Computed values

Within r2SCAN+D3(BJ), Al4Se4BrClI2 [P1] (remark: doubtful) is found to have a hole mass (harmonic mean over directions) of 0.723 m_e.
Within DFT-PBEsol, Cs2SI4 [I4/mmm] (remark: doubtful) is found to have a hole mass (harmonic mean over directions) of 4.632 m_e.
Within DFT (r2SCAN), YK2O6I [#225] (remark: doubtful) is found to have a hole mass (harmonic mean over directions) of 1.825 m_e.
YLaK2Te4 [#10] was studied in DFT (LDA), where its hole mass (harmonic mean over directions) equals 0.377 m_e.
Within DFT (r2SCAN), ordered NaVBr2.5Cl0.5 [#38] (remark: not the ground state; doubtful) is found to have a hole mass (harmonic mean over directions) of 2.707 m_e.
Within DFT-PBEsol, Mg2GeS4 [I-42m] (remark: doubtful) is found to have a hole mass (harmonic mean over directions) of 1.414 m_e.
Within optB88-vdW, HfSn2S2Se4 [#156] is found to have a hole mass (harmonic mean over directions) of 0.603 m_e.
Within r2SCAN+rVV10, CaPbWO6 [P312] is found to have a hole mass (harmonic mean over directions) of 3.759 m_e.
Ca4SOF4 [C2/m] was studied in r2SCAN+D3(BJ)-ATM (remark: doubtful), where its hole mass (harmonic mean over directions) equals 1.316 m_e.
PoAlGaTe4 [#82] was studied in SCAN+rVV10, where its hole mass (harmonic mean over directions) equals 0.917 m_e.
Within DFT-PBEsol, ZrCa6Se8 [#225] is found to have a hole mass (harmonic mean over directions) of 0.462 m_e, a shear modulus (Hill average) of 29.97 GPa, a Young's modulus (Hill average) of 73.76 GPa, an elastic constant C11 of 101.5 GPa and an elastic constant C12 of 17.72 GPa.
ScNaGeO4 [#82] was studied in r2SCAN+rVV10 (remark: doubtful), where its hole mass (harmonic mean over directions) equals 4.382 m_e.
Within HSEsol, ordered In0.4Ga0.6P0.8Sb0.2 [#8] is found to have a hole mass (harmonic mean over directions) of 0.191 m_e and an energy of mixing from In5P4Sb and Ga5P4Sb in the Cm structure of 8.658 meV/atom.
ZrCaGeO5 [#15] was studied in DFT-PBEsol (remark: doubtful), where its hole mass (harmonic mean over directions) equals 0.947 m_e.
Within DFT-PBEsol, sodium bismuth fluoride [#141] is found to have a hole mass (harmonic mean over directions) of 3.607 m_e, a shear modulus (Hill average) of 25.15 GPa, a Young's modulus (Hill average) of 66.49 GPa, an elastic constant C11 of 105.5 GPa and an elastic constant C12 of 31.36 GPa.
ordered Mg0.8Zn0.2Te [#119] was studied in mBJ, where its hole mass (harmonic mean over directions) equals 0.565 m_e.
Within HLE17, PbGeSnSSe2 [#38] is found to have a hole mass (harmonic mean over directions) of 0.200 m_e.
Tl3KF4 [#6] was studied in DFT-PBEsol (remark: doubtful), where its hole mass (harmonic mean over directions) equals 0.932 m_e.
Within DFT (r2SCAN), VSrP2O8 [#12] (remark: doubtful) is found to have a hole mass (harmonic mean over directions) of 3.213 m_e.
Within DFT-PBEsol, ordered Cs0.5K0.5C4N3 [#8] (remark: doubtful: two programs disagree under PBEsol) is found to have a hole mass (harmonic mean over directions) of 6.879 m_e.
RhLi2O2F [#164] was studied in DFT (r2SCAN) (remark: doubtful), where its hole mass (harmonic mean over directions) equals 5.349 m_e.
Within DFT-PBEsol, KYSeS [C2/m] (remark: doubtful: it relaxed to a cell whose proportions differ from the given one's by over 8%) is found to have a hole mass (harmonic mean over directions) of 0.469 m_e, a shear modulus (Hill average) of 23.68 GPa, a Young's modulus (Hill average) of 59.61 GPa, a highest zone-centre vibration of the computed cell of 252.8 cm⁻¹, an energy of mixing from KYS2 and KYSe2 in the P-3m1 structure of 6.183 meV/atom and a Poisson's ratio (Hill average) of 0.258.
Within MVS, TlKGeCl5Br [#44] is found to have a hole mass (harmonic mean over directions) of 1.138 m_e.
Within SCAN+rVV10, ordered Cd0.75Mg0.25S0.75Te0.25 [#156] is found to have a hole mass (harmonic mean over directions) of 0.300 m_e.
K2CsI3 [#164] was studied in DFT-PBEsol, where its hole mass (harmonic mean over directions) equals 1.149 m_e, its shear modulus (Hill average) equals 5.47 GPa, its Young's modulus (Hill average) equals 14.13 GPa, its elastic constant C11 equals 17.96 GPa and its elastic constant C12 equals 6.27 GPa.
Within DFT-PBEsol, ordered Mg0.4Zn0.6S0.4Te0.6 [#160] is found to have a hole mass (harmonic mean over directions) of 0.279 m_e, a shear modulus (Hill average) of 18.84 GPa, a Young's modulus (Hill average) of 50.22 GPa, an elastic constant C11 of 81.38 GPa and an elastic constant C12 of 35.53 GPa.
Within DFT (LDA), NaAgPbSnCl6 [R3] is found to have a hole mass (harmonic mean over directions) of 4.545 m_e.
AgTlS [P4/nmm] was studied in DFT (LDA) (remark: doubtful: the gap is so narrow that the bands may be inverted), where its hole mass (harmonic mean over directions) equals 0.567 m_e.
Within r2SCAN+D3(BJ)-ATM, OsK2O2Br3Cl [#42] (remark: doubtful) is found to have a hole mass (harmonic mean over directions) of 2.069 m_e.
Within DFT (r2SCAN), ZnNa4AsP [#160] is found to have a hole mass (harmonic mean over directions) of 0.798 m_e, a highest zone-centre vibration of the computed cell of 407.6 cm⁻¹ and an energy of mixing from Na4ZnAs2 and Na4ZnP2 in the R-3m structure of 1.303 meV/atom.
RhCsSe2 [#166] was studied in vdW-DF3-opt2, where its hole mass (harmonic mean over directions) equals 0.873 m_e.
Within DFT (LDA), ordered BeZn2STe0.5Se1.5 [#5] is found to have a hole mass (harmonic mean over directions) of 0.302 m_e.